DFT results

Crystal & Symmetry & Case & Theory & Result \\
\hline
PtPd2 & No. 164 & +3% biaxial (0001) strain at constant perpendicular cell length & SCAN & density of states within about 0.2 eV of the Fermi level 1.914 states/eV per atom; mean Fermi velocity 2.986 10⁵ m/s; energy relative to the unstrained cell 39.54 meV/atom; mean in-plane stress, positive in tension 12.69 GPa \\
LiCu3 & No. 25 & - & r2SCAN & density of states within about 0.2 eV of the Fermi level 0.316 states/eV per atom; Drude plasma energy (mean over directions) 7.551 eV; resistivity times mean free path, ρλ (mean over directions) 8.150 10⁻¹⁶ Ω m² \\
HfTiSe2Te2 & P2/m & +1% uniaxial strain along [010] & LDA & density of states within about 0.2 eV of the Fermi level 0.306 states/eV per atom; energy relative to the unstrained cell 0.582 meV/atom; uniaxial stress, positive in tension 0.807 GPa \\
CaLa2Zn3 & P4/mmm & - & AM05 & density of states within about 0.2 eV of the Fermi level 0.721 states/eV per atom \\
HfAu5 & No. 189 & - & PBEsol & density of states within about 0.2 eV of the Fermi level 0.501 states/eV per atom; shear modulus (Hill average) 38.43 GPa; Young's modulus (Hill average) 107.3 GPa; elastic constant C11 253.6 GPa; elastic constant C12 162.9 GPa; elastic constant C13 123.0 GPa \\
As2O2Te & I4/mmm & - & HSE06 & density of states within about 0.2 eV of the Fermi level 0.101 states/eV per atom \\
NbAl3 & No. 123 & - & WC & density of states within about 0.2 eV of the Fermi level 0.441 states/eV per atom; mean Fermi velocity 5.833 10⁵ m/s \\
Zr2AlSiGe & No. 44 & - & PBEsol & density of states within about 0.2 eV of the Fermi level 0.415 states/eV per atom; shear modulus (Hill average) 78.88 GPa; Young's modulus (Hill average) 197.7 GPa; Poisson's ratio (Hill average) 0.253; longitudinal speed of sound in a polycrystal 6.339 km/s; transverse speed of sound in a polycrystal 3.644 km/s \\
TaNi & P4/nmm & +0.75% biaxial strain in the (001) plane & PBEsol & density of states within about 0.2 eV of the Fermi level 0.558 states/eV per atom; mean Fermi velocity 4.380 10⁵ m/s; energy relative to the unstrained cell 1.549 meV/atom; mean in-plane stress, positive in tension 2.303 GPa \\
SnTi3CGe3 & No. 156 & - & PBEsol+SOC & density of states within about 0.2 eV of the Fermi level 0.730 states/eV per atom \\
Y2CuO2 & No. 139 & - & r2SCAN+D3(BJ) & density of states within about 0.2 eV of the Fermi level 0.197 states/eV per atom \\
Ba2NiLi & No. 160 & - & r2SCAN & density of states within about 0.2 eV of the Fermi level 0.994 states/eV per atom; mean Fermi velocity 2.657 10⁵ m/s \\